First-principles data

Crystal	Symmetry	System	Method	Remark	Result
(11-20) rhombohedral La2RuSi surface	R3m	10.4 Å film	optB88-vdW	doubtful: it includes the strain energy of another functional's geometry	γ_surf 1.12 J/m2
(110) orthorhombic La2Ni2Au surface	Cmmm	11.3 Å film	r2SCAN+rVV10	-	WF 2.71 eV
triclinic Cr2Hf2C3	P-1	Mo-on-Cr substitution, 1 in 10	BEEF-vdW	-	average DOS within approximately ±0.4 eV of the Fermi level 0.561 states/eV per atom
trigonal AuSb4Te7	P-3m1	-	r2SCAN+D3(BJ)	-	average DOS within approximately ±0.4 eV of the Fermi level 0.307 states/eV per atom